LAK on r2SCAN geometries run on a-In–Ga–Zn–O with cation ratio In:Ga:Zn = 1:1:4, O atom (bonded to 2 In and 2 Zn; 3.40 Å from the defect) at an O vacancy holding two H (charge +2; as one H on metal and a hydroxyl; the missing O was bonded to 1 In, 1 Ga and 2 Zn; nearest metals Ga at 1.9 Å, Zn at 2.0 Å, In at 2.6 Å, Ga at 3.3 Å and Zn at 3.5 Å) (remark: such values missed their lab check; a learned potential made the glass; the structure isn't a minimum in HSE06) finished: quadrupole coupling C_Q of ¹⁷O = 2.60 MHz
r2SCAN run on amorphous Ga-Zn oxide (Ga:Zn = 5:1), O atom (bonded to 3 Ga; 2.39 Å from the defect) at an O vacancy holding two H (charge 0; as two H on metals; the missing O was bonded to 2 Ga and 1 Zn; nearest metals Ga at 1.7 Å, Ga at 1.9 Å, Zn at 2.0 Å, Ga at 3.0 Å and Ga at 3.2 Å) (remark: such values missed their lab check; a learned potential made the glass) finished: quadrupole coupling C_Q of ¹⁷O = 6.23 MHz, field-gradient asymmetry η = 0.12
LAK on r2SCAN geometries run on amorphous In-Ga-Zn oxide (In:Ga:Zn = 4:1:1), O atom (bonded to 3 In and 1 Zn at 2.01 to 2.20 Å), defect-free, quenched sample 5 (remark: such values missed their lab check; a learned potential made the glass; the sign means little, as η is near 1) finished: quadrupole coupling C_Q of ¹⁷O = -1.74 MHz
r2SCAN run on a-In–Ga–Zn–O with cation ratio In:Ga:Zn = 1:4:1, O atom (bonded to 2 Ga and 1 Zn; 2.37 Å from the defect) at interstitial H (charge -1; as a hydroxyl; nearest metals Ga at 2.4 Å, Ga at 2.6 Å, Zn at 2.7 Å, Ga at 2.8 Å and In at 3.0 Å) (remark: such values missed their lab check; a learned potential made the glass; it may ionize in a larger cell; metals trap two of the electrons, and in HSE06 such forms are almost never as stable as charge +1) finished: quadrupole coupling C_Q of ¹⁷O = 4.57 MHz, field-gradient asymmetry η = 0.61
r2SCAN run on amorphous In-Ga oxide (In:Ga = 2:1), O atom (bonded to 2 In and 1 Ga; 3.78 Å from the defect) at an O vacancy (charge 0; the missing O was bonded to 2 In and 1 Ga; nearest metals In at 1.7 Å, Ga at 1.9 Å, In at 2.4 Å, In at 3.4 Å and In at 3.4 Å) (remark: such values missed their lab check; a learned potential made the glass; it may ionize in a larger cell) finished: quadrupole coupling C_Q of ¹⁷O = 3.64 MHz, field-gradient asymmetry η = 0.35
r2SCAN run on amorphous indium-gallium oxide (3:1 In:Ga), O atom (bonded to 4 In; 3.11 Å from the defect) at interstitial H (charge -1; as H on metal; nearest metals In at 1.8 Å, In at 2.1 Å, In at 2.3 Å, In at 2.8 Å and In at 3.5 Å) (remark: such values missed their lab check; a learned potential made the glass; usually not the lowest form at this charge) finished: quadrupole coupling C_Q of ¹⁷O = 2.52 MHz, field-gradient asymmetry η = 0.70
LAK on r2SCAN geometries run on amorphous gallium-zinc oxide (1:5 Ga:Zn), O atom (bonded to 1 Ga and 2 Zn at 1.83 to 1.96 Å), quenched, defect-free, sample ID 4 (remark: such values missed their lab check; a learned potential made the glass) finished: quadrupole coupling C_Q of ¹⁷O = 4.45 MHz
r2SCAN run on a-In–Ga–Zn–O with cation ratio In:Ga:Zn = 3:1:1, O atom (bonded to 2 In, 1 Ga and 1 Zn; 3.99 Å from the defect) at interstitial H (charge -1; as H on metal; nearest metals In at 1.8 Å, In at 2.0 Å, Ga at 3.2 Å, Zn at 3.3 Å and Ga at 3.5 Å) (remark: such values missed their lab check; a learned potential made the glass; usually not the lowest form at this charge) finished: quadrupole coupling C_Q of ¹⁷O = 2.48 MHz, field-gradient asymmetry η = 0.61
LAK on r2SCAN geometries run on a-In–Ga–Zn–O with cation ratio In:Ga:Zn = 2:1:1, O atom (bonded to 3 In and 1 Zn; 3.08 Å from the defect) at interstitial H (charge -1; as H on metal; nearest metals In at 1.8 Å, In at 2.7 Å, Zn at 2.8 Å, Zn at 2.9 Å and Zn at 3.5 Å) (remark: such values missed their lab check; a learned potential made the glass; usually not the lowest form at this charge) finished: quadrupole coupling C_Q of ¹⁷O = -1.39 MHz
HSE06 on r2SCAN geometries run on amorphous gallium-zinc oxide (2:1 Ga:Zn), O atom (bonded to 2 Ga and 1 Zn; 3.56 Å from the defect) at an O vacancy holding two H (charge 0; as two H on metals; the missing O was bonded to 2 Ga and 2 Zn; nearest metals Zn at 1.7 Å, Ga at 2.0 Å, Ga at 2.2 Å, Zn at 2.4 Å and Zn at 3.5 Å) (remark: such values missed their lab check; a learned potential made the glass) finished: quadrupole coupling C_Q of ¹⁷O = 5.78 MHz
LAK on r2SCAN geometries run on amorphous gallium-zinc oxide (1:1 Ga:Zn), O atom (bonded to 1 Ga and 3 Zn at 1.86 to 2.04 Å), quenched, defect-free, sample ID 8 (remark: such values missed their lab check; a learned potential made the glass) finished: quadrupole coupling C_Q of ¹⁷O = -2.76 MHz
LAK on r2SCAN geometries run on amorphous indium-gallium oxide (1:1 In:Ga), O atom (bonded to 2 In and 1 Ga; 3.12 Å from the defect) at an O vacancy (charge 0; the missing O was bonded to 1 In and 2 Ga; nearest metals Ga at 1.5 Å, In at 1.6 Å, Ga at 2.6 Å, Ga at 3.3 Å and In at 3.4 Å) (remark: such values missed their lab check; a learned potential made the glass) finished: quadrupole coupling C_Q of ¹⁷O = 4.68 MHz